Calculated properties

[Ru(N2H4)(H2O)5]³⁺ complex in water, octahedral, doublet, ligand bound by 1 amine N; ligand, in any protonation state: hydrazine; B3LYP-D4/C-PCM with no outer waters; maximum harmonic frequency ω_max: 3786 cm-1
c-In2O3, B(O); DD-RSH-CAM (remark: this charge state isn't settled); distance between B and its nearest neighbor O in the +5 charge state: 1.45 angstrom; displacement of B from the lattice site in charge state +5: 2.56 angstrom; distance between B and its nearest neighbor O in the +4 charge state: 1.46 angstrom; displacement of B from the lattice site in charge state +4: 2.60 angstrom; distance between B and its nearest neighbor O in the +3 charge state: 1.46 angstrom; displacement of B from the lattice site in charge state +3: 2.66 angstrom
amorphous In-Ga-Zn-O (In:Ga:Zn = 1:3:2), O atom (bonded to 3 Ga and 1 Zn; 3.53 Å from the defect) at interstitial H (charge -1; as a hydroxyl; nearest metals Zn at 2.6 Å, Ga at 2.6 Å, Ga at 2.7 Å, In at 3.3 Å and In at 3.3 Å); r²SCAN (remark: not checked against measurements; a learned potential made the glass; metals trap two of the electrons, and in HSE06 such forms are almost never as stable as charge +1; without the cell's charged background, about 0.2 eV higher per unit of positive charge; with the core hole its sign may differ); initial-state contribution to the O 1s binding energy shift from the average over O atoms in the defect-free film: 0.46 eV; ΔEB(O 1s, initial state) with respect to the same site in the defect-free cell: -0.33 eV
H/Si0.5Ge0.5(100)-(2×1) with two H per dimer, one on each atom, Xe atom (no bond to the surface) of reacted XeF2 (split into Xe (with no bond to the surface), F (on Si) and F (on Ge)), 0.82 nm⁻² coverage; r2SCAN+rVV10 (remark: one random arrangement of the alloy; other products may be lower); height above the topmost non-hydrogen atom of the adsorbate-free surface: 3.3 angstrom